At the r2SCAN level, CsKRb2Mg4P4 [No. 107] (+1% (100) biaxial strain) shows an energy relative to the unstrained structure of 1.063 meV/atom and a mean in-plane stress (negative in compression) of 0.606 GPa.

According to r2SCAN, In4GaP3Sb2 [No. 160] (+1.6% (11-20) biaxial strain) has an energy relative to the unstrained structure of 4.812 meV/atom and a mean in-plane stress (negative in compression) of 1.732 GPa.

At the GFN1-xTB (tight binding) level, zinc-blende SiGe [No. 216] (shear strain of +4.5% between the [001] and [110] directions) shows an energy relative to the unstrained structure of 7.069 meV/atom and a shear stress component of 2.184 GPa.

According to PET-OMat-S (machine-learned potential), Co2PtPdSi2 [No. 99] (+1.5% uniaxial strain parallel to [110]) has an energy relative to the unstrained structure of 1.728 meV/atom and a tension-positive uniaxial stress of 2.858 GPa.

According to PBEsol, 3C-SiC [F-43m] (+2.25% shear strain between [110] and [001]) has an energy relative to the unstrained structure of 3.985 meV/atom and a shear stress component of 5.484 GPa.

At the SevenNet-l3i5 (machine-learned potential) level, LiScPtSi [No. 216] ((001) in-plane biaxial strain of +2%, no out-of-plane cell relaxation) shows an energy relative to the unstrained structure of 7.831 meV/atom and a mean in-plane stress (negative in compression) of 3.936 GPa.

According to PBEsol, B3 BeTe (+0.5% (111) biaxial strain) has an energy relative to the unstrained structure of 0.351 meV/atom and a mean in-plane stress (negative in compression) of 0.712 GPa.

According to MACE-MPA-0 (machine-learned potential), beta-cristobalite SiO2 [No. 122] (-0.8% (001) biaxial strain) has an energy relative to the unstrained structure of 0.279 meV/atom and a mean in-plane stress (negative in compression) of -0.355 GPa.

According to PBEsol, Ge2N2O [Cmc21] (-2% uniaxial strain along [010]) has an energy relative to the unstrained structure of 2.326 meV/atom and a tension-positive uniaxial stress of -2.655 GPa.

At the LDA level, BeO [P42/mnm] (-1% uniaxial strain along [110]) shows an energy relative to the unstrained structure of 0.854 meV/atom and a tension-positive uniaxial stress of -3.500 GPa.

At the BEEF-vdW level, Ga7AlS8 [No. 156] (+1% uniaxial strain parallel to [11-20]) shows an energy relative to the unstrained structure of 0.563 meV/atom and a tension-positive uniaxial stress of 0.922 GPa.

According to PBEsol, Sc3Pd2Ni [No. 123] (-3% strain along the [110] axis, no transverse cell relaxation) (remark: doubtful) has an energy relative to the unstrained structure of 8.562 meV/atom.

According to PBEsol, zinc-blende BP [No. 216] (-3% (110) biaxial strain) has an energy relative to the unstrained structure of 31.14 meV/atom and a mean in-plane stress (negative in compression) of -14.51 GPa.

At the PET-MAD-S 1.6 (machine-learned potential) level, KBrCl2 [No. 166] (shear strain of +4.5% between the [1-100] and [0001] directions) shows an energy relative to the unstrained structure of 0.049 meV/atom and a shear stress component of -0.044 GPa.

According to PBEsol, GaAl3BAs5 [No. 160] (-0.75% (0001) biaxial strain) has an energy relative to the unstrained structure of 1.219 meV/atom and a mean in-plane stress (negative in compression) of -1.255 GPa.

At the GFN1-xTB (tight binding) level, GeSiC2 [No. 187] (+1% uniaxial strain parallel to [11-20]) shows an energy relative to the unstrained structure of 1.710 meV/atom and a tension-positive uniaxial stress of 3.015 GPa.

According to MACE-MPA-0 (machine-learned potential), Pb4SeTe3 [No. 123] ((110) in-plane biaxial strain of +3%, no out-of-plane cell relaxation) has an energy relative to the unstrained structure of 18.16 meV/atom and a mean in-plane stress (negative in compression) of 2.627 GPa.

According to SevenNet-0 (machine-learned potential), Co6Zn3Si2Ge [No. 65] (-2% (001) biaxial strain) has an energy relative to the unstrained structure of 3.699 meV/atom and a mean in-plane stress (negative in compression) of -2.693 GPa.

According to OFR2, MgLaCuP2 [No. 156] (-1.6% (11-20) biaxial strain) has an energy relative to the unstrained structure of 5.626 meV/atom and a mean in-plane stress (negative in compression) of -2.763 GPa.

According to optPBE-vdW, Hg4ZnS5 [I-4m2] (+1% uniaxial strain along [100]) has an energy relative to the unstrained structure of 0.306 meV/atom and a tension-positive uniaxial stress of 0.421 GPa.

At the PET-MAD-S 1.6 (machine-learned potential) level, Cs2TiSe3 [No. 63] ((010) in-plane biaxial strain of +2%, no out-of-plane cell relaxation) shows an energy relative to the unstrained structure of 4.441 meV/atom and a mean in-plane stress (negative in compression) of 0.969 GPa.

According to PBEsol, fergusonite LaNbO4 [No. 15] (+1.2% (001) biaxial strain) has an energy relative to the unstrained structure of 1.603 meV/atom and a mean in-plane stress (negative in compression) of 1.463 GPa.

At the PBEsol level, SrLi2GeS2Se2 [No. 5] (-2% (001) biaxial strain) shows an energy relative to the unstrained structure of 4.825 meV/atom and a mean in-plane stress (negative in compression) of -1.792 GPa.

According to r2SCAN, MgZnO2 [No. 156] (-1% (0001) biaxial strain) has an energy relative to the unstrained structure of 1.734 meV/atom and a mean in-plane stress (negative in compression) of -2.281 GPa.